Calculated properties

When Rb2InBiBr4Cl2 [P1] is calculated with CAM-B3LYP, the highest Γ-point phonon frequency of the simulation cell is 217.4 cm⁻¹ and the formation energy referenced to the R3 phases of Rb$_{2}$InBiCl$_{6}$ and Rb$_{2}$InBiBr$_{6}$ is 1.587 meV atom⁻¹.
When galena (PbS) is calculated with rVV10, the highest Γ-point phonon frequency of the simulation cell is 228.3 cm⁻¹.
We ran PET-OMat-S (machine-learned potential) on LaYMgAl [Imm2] and found that its highest Γ-point phonon frequency of the simulation cell is 218.0 cm⁻¹.
We ran DFT (r2SCAN) on Pb$_{3}$Si$_{5}$ [Cm] and found that its highest Γ-point phonon frequency of the simulation cell is 473.8 cm⁻¹.
When LaBiO2S [P21/m] is calculated with hybrid DFT (HSE06), the highest Γ-point phonon frequency of the simulation cell is 470.6 cm⁻¹.
We ran SevenNet-0 (machine-learned potential) on Lu$_{4}$PdPt$_{3}$P$_{4}$ [Fmm2] and found that its highest Γ-point phonon frequency of the simulation cell is 330.7 cm⁻¹ and its formation energy referenced to the P-6m2 phases of LuPtP and LuPdP is -2.676 meV atom⁻¹.
When MnGa$_{4}$ [Im-3m] (biaxially strained by +2% in the (111) plane, cell otherwise fixed) is calculated with MACE-MPA-0 (machine-learned potential), the highest Γ-point phonon frequency of the simulation cell is 249.1 cm⁻¹, the energy relative to the unstrained structure is 8.126 meV atom⁻¹ and the average in-plane stress (tensile positive) is 3.474 GPa.
When Ti$_{4}$VCo [P4/mmm] is calculated with PET-OMat-S (machine-learned potential), the highest Γ-point phonon frequency of the simulation cell is 264.4 cm⁻¹.
We ran hybrid DFT (HSE06) on CaFeOS [P2$_{1}$] ((100) biaxial strain, ε = +1.2%) and found that its highest Γ-point phonon frequency of the simulation cell is 576.2 cm⁻¹, its maximum local spin moment is 3.338 μ_B, its energy relative to the unstrained structure is 2.154 meV atom⁻¹ and its average in-plane stress (tensile positive) is 1.619 GPa.
We ran PET-OMAD-S (machine-learned potential) on In$_{5}$Ga$_{3}$N$_{8}$ [Cm] and found that its highest Γ-point phonon frequency of the simulation cell is 636.5 cm⁻¹.
We ran DFT (r2SCAN) on Mg3NiO4 [Pm-3m] (+3% uniaxial strain along [110]) and found that its highest Γ-point phonon frequency of the simulation cell is 564.9 cm⁻¹, its maximum local spin moment is 1.577 μ_B, its energy relative to the unstrained structure is 7.704 meV atom⁻¹ and its uniaxial stress (+ tensile, − compressive) is 8.781 GPa.
We ran DFT (PBEsol) on ZnSiAsP [I2$_{1}$2$_{1}$2$_{1}$] and found that its highest Γ-point phonon frequency of the simulation cell is 459.4 cm⁻¹ and its formation energy referenced to the I-42d phases of ZnSiP$_{2}$ and ZnSiAs$_{2}$ is 7.680 meV atom⁻¹.